Calculated properties

a free-standing (001) film of 6 cation layers cut from polar orthorhombic (Pca21) HfO2, polar axis c, 1×2 cell, with 2 × (OH⁻ added on the positive face and H⁺ added on the negative face), doped with 2 Dy for Hf and 1 O vacancy per 52 Å² cell, dopants in the middle layers
functional: LDA on r2SCAN+rVV10 geometries
remark: not checked against measurements; the doped film is only metastable
solution energy (taking up bixbyite Dy2O3 and giving off monoclinic HfO2): -0.197 eV per Dy